SiOCH, modeled as methylated amorphous SiO2 with 2.8 Si-CH3 and 1.4 OH per nm², reaction GeH4 → GeH3* + H* (with the H going to the surface's O, opening one of the surface's Si-O bonds), 1.45 nm² periodic slab, gas held at 10 Pa by transition-state theory on ωB97M-V//r²SCAN+rVV10 (remark: r2SCAN+rVV10 missed its lab check on sticking probabilities; a lower path may exist; one patch of a glass that a learned potential made; the slab may have a lower form; with estimated vibrations) -> log10 of the rate constant of the reaction from the adsorbed state in s⁻¹ (250 °C) -17.1
pristine Ru(0001), reaction Hf(NMe2)4 → Hf(NMe2)3* + NMe2* (Hf(NMe2)4 = tetrakis(dimethylamido)hafnium) at a full inhibitor layer of butanethiol (bound by BuSH → C4H9S* + ½ H2; 5.7 per nm²), 1.57 nm² periodic slab, gas held at 10 Pa by transition-state theory on optB88-vdW//r²SCAN+rVV10 (remark: not checked against measurements; a surface atom is drawn up, over an unknown barrier; from a constrained structure, not a true saddle; with estimated vibrations) -> log10 of the rate constant of the reaction from the adsorbed state in s⁻¹ (250 °C) -57.9
amorphous Si3N4 with 4.3×10¹⁴ cm⁻² NH2 and 4.3×10¹⁴ cm⁻² NH, reaction [C5H7O2]* + Ru(EtCp)(dmpd) → dmpd* + [C5H7O2]Ru(EtCp) (Ru(EtCp)(dmpd) = (2,4-dimethylpentadienyl)(ethylcyclopentadienyl)ruthenium) at a full inhibitor layer of acetylacetone (enol) (bound by Hacac + NH2* → C5H7O2* + NH3; 3.4 per nm²), 1.16 nm² periodic slab, gas held at 10 Pa by transition-state theory on HSE06-D3(BJ)//r²SCAN+rVV10 (remark: not checked against measurements; a structure isn't fully relaxed; from a constrained structure, not a true saddle; its edge-sharing tetrahedra may be unusually reactive; one patch of a glass that a learned potential made; the slab has a lower form; with estimated vibrations) -> log10 of the rate constant of the reaction from the adsorbed state in s⁻¹ (250 °C) -67.8
a-Al2O3 (7.2 OH/nm²), reaction O-[C5H15N2Si]* + MoO2Cl2 → O-MoO2Cl* + [C5H15N2Si]Cl at a full inhibitor layer of tris(dimethylamino)(methyl)silane (bound by SiMe(NMe2)3 + H* → SiC5H15N2* + C2H7N; 1.8 per nm²), less one molecule per cell,, 1.11 nm² periodic slab, gas held at 10 Pa by transition-state theory on HSE06-D3(BJ)//r²SCAN+rVV10 (remark: not checked against measurements; an unconfirmed saddle; one patch of a glass that a learned potential made; the slab has a lower form; with estimated vibrations) -> log10 of the rate constant of the reaction from the adsorbed state in s⁻¹ (400 °C) 4.5
clean (100) surface of TiN, reaction [C5H7O2]* + RuO4 → [C5H7O2]O2RuO2* at a full inhibitor layer of acetylacetone (enol) (bound by Hacac → C5H7O2* + ½ H2; 3.4 per nm²), 1.78 nm² periodic slab, gas held at 10 Pa by transition-state theory on optB88-vdW//r²SCAN+rVV10 (remark: not checked against measurements; each molecule is taken to wait as the bound ion; its electronic state is in doubt; the adsorbed precursor is ionized, so this holds only at about one per cell; with estimated vibrations) -> log10 of the rate constant of the reaction from the adsorbed state in s⁻¹ (250 °C) -0.3
amorphous MoO3 slab with a surface OH density of 4.1 per nm², modeling the native oxide on molybdenum, reaction O-H* + Mo(cht)(CO)3 → O-Mo(CO)3(cht·H)* (Mo(cht)(CO)3 = tricarbonyl(cycloheptatriene)molybdenum), 1.46 nm² periodic slab, gas held at 10 Pa by transition-state theory on rev-vdW-DF2//r²SCAN+rVV10 (remark: this method missed its lab check on sticking probabilities; an electron probably moves on adsorption; its electronic state is in doubt; one patch of a glass that a learned potential made; with estimated vibrations) -> log10 of the rate constant of the reaction from the adsorbed state in s⁻¹ (250 °C) -7.8
pristine W(110), reaction HfCp(NMe2)3 → C11H22HfN3* + H* (by C-H scission; HfCp(NMe2)3 = (cyclopentadienyl)tris(dimethylamido)hafnium) at a full inhibitor layer of hexanethiol (bound by HexSH → C6H13S* + ½ H2; 6.1 per nm²), 1.48 nm² periodic slab, gas held at 10 Pa by transition-state theory on rev-vdW-DF2//r²SCAN+rVV10 (remark: not checked against measurements; from a constrained structure, not a true saddle; other bonds change too; the inhibitors move aside, over an unknown barrier; with estimated vibrations) -> log10 of the rate constant of the reaction from the adsorbed state in s⁻¹ (250 °C) -106.8
H/Si(100)-(2×1) at one H per dimer atom, reaction Si-H* + HfI4 → Si-HfI3* + HI, 1.18 nm² periodic slab, gas held at 10 Pa by transition-state theory on HSE06-D3(BJ)//r²SCAN+rVV10 (remark: r2SCAN+rVV10 missed its lab check on sticking probabilities; with estimated vibrations) -> log10 of the rate constant of the reaction from the adsorbed state in s⁻¹ (250 °C) -1.9
pristine Cu(111), reaction RuO4 → RuO4* (between the inhibitors) at a full inhibitor layer of trichloro(propyl)silane (bound by Si(nPr)Cl3 → SiC3H7Cl2* + Cl*; 2.0 per nm²), 1.48 nm² periodic slab, gas held at 10 Pa by transition-state theory on rev-vdW-DF2//r²SCAN+rVV10 (remark: not checked against measurements; from a constrained structure, not a true saddle; the inhibitors move aside, over an unknown barrier; the top may be a constrained point on the way into the layer; with estimated vibrations) -> log10 of the rate constant of the reaction from the adsorbed state in s⁻¹ (250 °C) 8.7
Cu2O(100) with 5.6 bridging OH per nm² (a model of copper's native oxide), reaction [C6H6N]* + Ru(EtCp)2 → EtCp* + [C6H6N]Ru(EtCp) (Ru(EtCp)2 = bis(ethylcyclopentadienyl)ruthenium) at a full inhibitor layer of aniline (bound by aniline + OH* → C6H6N* + H2O; 4.2 per nm²), less one molecule per cell,, 1.43 nm² cell, gas at 10 Pa by transition-state theory on rev-vdW-DF2//r²SCAN+rVV10 (remark: not checked against measurements; a surface atom is drawn up, over an unknown barrier; from a constrained structure, not a true saddle; with estimated vibrations) -> log10 of the rate constant of the reaction from the adsorbed state in s⁻¹ (250 °C) -34.0
a-HfO2 (6.7 OH/nm²), reaction [C2H3O2]* + HfCp(NMe2)3 → NMe2* + [C2H3O2]Hf(C5H5)(NMe2)2* (HfCp(NMe2)3 = (cyclopentadienyl)tris(dimethylamido)hafnium) at a full inhibitor layer of acetic acid (bound by AcOH + OH* → C2H3O2* + H2O; 6.7 per nm²), less one molecule per cell,, 1.19 nm² periodic slab, gas held at 10 Pa by transition-state theory on rev-vdW-DF2//r²SCAN+rVV10 (remark: not checked against measurements; one patch of a glass that a learned potential made; with estimated vibrations) -> log10 of the rate constant of the reaction from the adsorbed state in s⁻¹ (250 °C) -17.8
amorphous WO3 slab with a surface OH density of 4.1 per nm², modeling the native oxide on tungsten, reaction SiMe3(NMe2) → SiMe3* + NMe2* (SiMe3(NMe2) = (dimethylamino)trimethylsilane), 1.46 nm² periodic slab, gas held at 10 Pa by transition-state theory on HSE06-D3(BJ)//r²SCAN+rVV10 (remark: r2SCAN+rVV10 missed its lab check on sticking probabilities; one patch of a glass that a learned potential made; with estimated vibrations) -> log10 of the rate constant of the reaction from the adsorbed state in s⁻¹ (250 °C) 6.8